Calculated properties

In-Ga-Zn oxide (amorphous, 10:1:1 metal atomic ratio), In atom (bonded to 6 O; 3.66 Å from the defect) at an O vacancy holding one H (charge -1; as H on metal; the missing O was bonded to 4 In; nearest metals In at 2.2 Å, In at 2.2 Å, In at 2.2 Å, In at 2.3 Å and In at 3.6 Å) by r2SCAN (remark: not checked against measurements; a learned potential made the glass; it may ionize in a larger cell; metals trap two of the electrons, and in HSE06 such forms are almost never as stable as charge +1; without the cell's charged background, about 0.2 eV higher per unit of positive charge; with the core hole its sign may differ) → initial-state chemical shift of the In 1s binding energy from its mean in the defect-free film 0.19 eV, initial-state In 1s core-level binding energy shift relative to the same atom in the defect-free structure 0.07 eV
gas-phase abstraction reaction of TiF4 with SiH3 to give TiF3 and SiH3F by ωB97X-D3(BJ) → molar reaction entropy ΔrS at T = 298 K and p = 1 bar 16.4 J/(mol K), ΔZPE_rxn 6.9 kJ mol⁻¹
amorphous Ga2O3, Ga atom (neighbours O at 1.82, 1.83, 1.88 and 1.96 Å; nearest metal Ga at 3.16 Å; 2.49 Å from the defect) at interstitial H (charge +1; as a hydroxyl; nearest metals Ga at 2.5 Å, Ga at 2.7 Å, Ga at 2.8 Å, Ga at 2.8 Å and Ga at 2.8 Å) by r2SCAN (remark: not checked against measurements; a learned potential made the glass; without the cell's charged background, about 0.2 eV higher per unit of positive charge; with the core hole its sign may differ) → initial-state chemical shift of the Ga 1s binding energy from its mean in the defect-free film 0.48 eV, initial-state Ga 1s core-level binding energy shift relative to the same atom in the defect-free structure 0.55 eV
B20 ruthenium monosilicide, chlorine interstitial by r2SCAN with HSE06 band edges (remark: a lower state may be missing; this method missed its lab check) → maximum stable charge state 1 e, lowest value of q among the stable charge states 0.00 e
TiN (titanium nitride) (Fm-3m), compressed along the [100] axis, cell otherwise free to relax by r2SCAN (remark: past the first instability in r2SCAN) → volumetric strain (expansion positive) under 26% compressive strain -12.0 %, volumetric strain (expansion positive) under 28% compressive strain -10.9 %, volumetric strain (expansion positive) under 30% compressive strain -8.2 %
I loss from SiIN(CH3)2* to give SiN(CH3)2* and I* on the Si-terminated (210) facet of TiSi (axis convention b < c < a) by RPBE//rev-vdW-DF2 → reaction barrier measured from the adsorbed reactant 0.06 eV
In-Ga-Zn oxide (amorphous, 4:2:3 metal atomic ratio), H atom (of a hydroxyl; nearest O at 0.989 and 1.73 Å; its O has Zn at 2.10 Å (which has 4 O), In at 2.16 Å (6 O), In at 2.25 Å (6 O)) at interstitial H (charge +1; as a hydroxyl; nearest metals Zn at 2.4 Å, Zn at 2.5 Å, Ga at 2.6 Å, In at 2.7 Å and In at 2.8 Å) by LAK on r2SCAN geometries (remark: such values missed their lab check, which had only other elements; a learned potential made the glass) → nuclear quadrupole coupling constant C_Q of ²H 0.214 MHz, electric field gradient asymmetry parameter 0.03
Te-substituted anatase TiO2 (2 Te on Ti sites per 8 formula units), disorder modeled by one quasirandom cell (P-1), optimized at zero stress, ideal anatase cell axes with b ≥ a, monodomain, 0 K, strain held constant by r2SCAN+rVV10 with PBEsol's Born charges and ε∞ (remark: this method missed its lab check) → minimum principal static relative permittivity 23.8, second-largest eigenvalue of the total (electronic + ionic) dielectric tensor 24.7, highest principal value of the static permittivity tensor 67.6
low-density a-InGaZnO4 model with ρ = 5.24 g·cm⁻³, O atom (of a hydroxyl; neighbours In at 2.07 Å (which has 6 O), In at 2.11 Å (6 O); H at 0.977 Å; 0.98 Å from the defect) at an O vacancy holding two H (charge +2; as one H on metal and a hydroxyl; the missing O was bonded to 2 Ga and 2 Zn; nearest metals Ga at 1.8 Å, Ga at 1.9 Å, Zn at 2.6 Å, Zn at 3.4 Å and Zn at 3.6 Å) by r2SCAN (remark: such values missed their lab check; a learned potential made the glass; includes a lasting rearrangement of the glass; the sign means little, as η is near 1) → ¹⁷O quadrupolar coupling constant C_Q 6.49 MHz, electric field gradient asymmetry parameter 0.99
unsupported 2-cation-layer HfO2 (111) slab cleaved from the cubic Fm-3m phase, adsorbate-free by one-shot HSE06 on r2SCAN+rVV10 orbitals and geometries (remark: not checked against measurements; the k-mesh can miss a band edge) → ionisation energy (mean of both faces) 7.98 eV, E_vac − E_CBM averaged over both faces 1.67 eV, theoretical E_gap (counting any surface states) 6.31 eV
gas-phase dissociative attachment (e + W(CO)2(PH3) → PH3 + W(CO)2⁻) by ωB97M-V//ωB97X-D3(BJ) (remark: not checked against measurements; spin-contaminated) → 0 K thermochemical threshold energy 0.29 eV
La_Ti in the TiN(001)/m-HfO2(010)/TiN(001) stack, 1.0 Å from the outermost atomic plane of the electrode at interface 1, coordinated by 5 N and 1 O, 9.4×10¹³ cm⁻² by PBEsol (remark: one site in one model; includes a wider rearrangement of the stack; not checked against measurements) → energy of formation with respect to double hexagonal close-packed lanthanum and hexagonal close-packed titanium, with the Fermi level set by the electrode 0.74 eV